Formula	System	Functional	Remark	Result
aqueous oxidation of the Si-H bond of SiH2(CH3)-H (a cluster model of hydrogen-rich SiC or SiCO) by peracetic acid	stepwise oxidation mechanism, 3 additional explicit waters, etchant concentration 1 mol/L	ωB97M-V/C-PCM//B3LYP-D4	this method missed its lab check	activation free energy at 25 °C (largest rise from the reactants or any earlier minimum) 155.4 kJ/mol; decadic logarithm of the Eyring–Polanyi rate per bond in s⁻¹ at 25 °C with etchant at 1 mol dm⁻³ -14.4
hydrolysis of the Si–O bond in the SiO$_{2}$ cluster model Si(OH)$_{2}$F-OSiH$_{3}$ by H2O in aqueous solution	+4 explicit H2O, pure H2O, associative	PBE0-D3(BJ)/SMD//B3LYP-D4	this method missed its lab check; the change with temperature is unreliable	log10 of the Eyring rate constant per bond (s⁻¹) in pure water at 80 °C 2.9; log10 of the Eyring rate constant per bond (s⁻¹) in pure water at 160 °C 2.9